Task: estimate the rev-vdW-DF2//r2SCAN+rVV10 result for the etch step (*O)3SiF + HF(g) + H2O(g) → (*O)2SiF2 + *OH + H2O(g) (HF breaking the Si-O back bond, with H2O as the proton's relay) on amorphous SiO₂ with an OH coverage of 4.1 nm⁻² (at a site where one Si atom starts bonded to F at 1.59, O at 1.60, O at 1.62, O at 1.63 Å, 1.45 nm² cell) (remark: not checked against measurements; one patch of a glass that a learned potential made; one site of one small amorphous model; the reference surface relaxed to a lower form; the surface is metastable, as it has a lower form).
Answer: co-adsorption energy of both molecules before reaction (negative if bound) -1.29 eV, ΔE_r from isolated reactants to desorbed products -0.98 eV, reaction energy from the separated reactants to the separated products, at the best site found -1.52 eV and reaction energy to the adsorbed products, referenced to the separated reactants, excluding desorption -1.56 eV